With r2SCAN, we obtain for Ba2GaSn4 in P21/m an EFG V$_{zz}$ (Ga) of -7.11 ×10²¹ V/m², an electric field gradient asymmetry η at the gallium nucleus of 0.81, a Ga quadrupolar coupling magnitude of 29.4 MHz and a highest ν$_{NQR}$(Ga) of 16.2 MHz.
With r2SCAN, we obtain for Al$_{2}$Ti$_{4}$CO in P$\bar{3}$m1 an EFG V$_{zz}$ (Al) of -4.15 ×10²¹ V/m², an electric field gradient asymmetry η at the aluminum nucleus of 0.00, an Al quadrupolar coupling magnitude of 14.7 MHz, a highest ν$_{NQR}$(Al) of 4.41 MHz, an EFG V$_{zz}$ (C) of 0.38 ×10²¹ V/m² and an electric field gradient asymmetry η at the carbon nucleus of 0.00.
Calculations on Cu$_{4}$Mg$_{3}$Ge$_{2}$ in P$\bar{6}$2m with r2SCAN yield an EFG V$_{zz}$ (Mg) of -0.10 ×10²¹ V/m², an electric field gradient asymmetry η at the magnesium nucleus of 0.46, a Mg quadrupolar coupling magnitude of 0.483 MHz, a highest ν$_{NQR}$(Mg) of 0.140 MHz, an EFG V$_{zz}$ (Ge) of -2.37 ×10²¹ V/m² and an electric field gradient asymmetry η at the germanium nucleus of 0.00.
Calculations on MoCrF$_{6}$ in R$\bar{3}$ with r2SCAN+U yield an EFG V$_{zz}$ (Cr) of -0.34 ×10²¹ V/m², an electric field gradient asymmetry η at the chromium nucleus of 0.00, a Cr quadrupolar coupling magnitude of 1.22 MHz, a highest ν$_{NQR}$(Cr) of 0.608 MHz, an EFG V$_{zz}$ (Mo) of -0.79 ×10²¹ V/m² and an electric field gradient asymmetry η at the molybdenum nucleus of 0.00.
With r2SCAN+rVV10, we obtain for CdLuRbTe$_{3}$ in Cmcm an EFG V$_{zz}$ (Rb) of 0.66 ×10²¹ V/m², an electric field gradient asymmetry η at the rubidium nucleus of 0.96, a Rb quadrupolar coupling magnitude of 2.13 MHz, a highest ν$_{NQR}$(Rb) of 1.22 MHz, an EFG V$_{zz}$ (Lu) of 10.5 ×10²¹ V/m² and an electric field gradient asymmetry η at the lutetium nucleus of 0.10.
Calculations on NbCuGaAl in Pmmm with r2SCAN yield an EFG V$_{zz}$ (Nb) of -1.80 ×10²¹ V/m², an electric field gradient asymmetry η at the niobium nucleus of 0.69, a Nb quadrupolar coupling magnitude of 13.9 MHz, a highest ν$_{NQR}$(Nb) of 2.22 MHz, an EFG V$_{zz}$ (Cu) of 4.64 ×10²¹ V/m² and an electric field gradient asymmetry η at the copper nucleus of 0.27.
With r2SCAN, we obtain for ZnPt$_{2}$Ba in R$\bar{3}$m an EFG V$_{zz}$ (Ba) of -17.0 ×10²¹ V/m², an electric field gradient asymmetry η at the barium nucleus of 0.00, a Ba quadrupolar coupling magnitude of 97.2 MHz, a highest ν$_{NQR}$(Ba) of 48.6 MHz, an EFG V$_{zz}$ (Zn) of 9.60 ×10²¹ V/m² and an electric field gradient asymmetry η at the zinc nucleus of 0.00.
With r2SCAN, we obtain for LaPd2SnBi in P4/nmm an EFG V$_{zz}$ (La) of 1.30 ×10²¹ V/m², an electric field gradient asymmetry η at the lanthanum nucleus of 0.00, a La quadrupolar coupling magnitude of 6.49 MHz, a highest ν$_{NQR}$(La) of 1.39 MHz, an EFG V$_{zz}$ (Sn) of -13.4 ×10²¹ V/m² and an electric field gradient asymmetry η at the tin nucleus of 0.00.
With r2SCAN, we obtain for Sc3IrIn3Si2 in P-62m an EFG V$_{zz}$ (Sc) of -1.67 ×10²¹ V/m², an electric field gradient asymmetry η at the scandium nucleus of 0.63, a Sc quadrupolar coupling magnitude of 8.89 MHz, a highest ν$_{NQR}$(Sc) of 1.83 MHz, an EFG V$_{zz}$ (In) of -13.1 ×10²¹ V/m² and an electric field gradient asymmetry η at the indium nucleus of 0.49.
With r2SCAN, we obtain for TcLaSiN in P4/nmm an EFG V$_{zz}$ (La) of -13.3 ×10²¹ V/m², an electric field gradient asymmetry η at the lanthanum nucleus of 0.00, a La quadrupolar coupling magnitude of 66.2 MHz, a highest ν$_{NQR}$(La) of 14.2 MHz, an EFG V$_{zz}$ (Tc) of 7.18 ×10²¹ V/m² and an electric field gradient asymmetry η at the technetium nucleus of 0.00.
Calculations on C9H14AgN5S3 in #176 with r2SCAN+rVV10 yield an EFG V$_{zz}$ (Ag) of -2.35 ×10²¹ V/m², an electric field gradient asymmetry η at the silver nucleus of 0.00, an EFG V$_{zz}$ (S) of 20.7 ×10²¹ V/m², an electric field gradient asymmetry η at the sulfur nucleus of 0.02, a S quadrupolar coupling magnitude of 34.7 MHz and a highest ν$_{NQR}$(S) of 17.3 MHz.
Calculations on BaAs$_{2}$Se$_{4}$ in Cc with r2SCAN+rVV10 yield an EFG V$_{zz}$ (Ba) of -7.58 ×10²¹ V/m², an electric field gradient asymmetry η at the barium nucleus of 0.48, a Ba quadrupolar coupling magnitude of 43.3 MHz and a highest ν$_{NQR}$(Ba) of 22.5 MHz.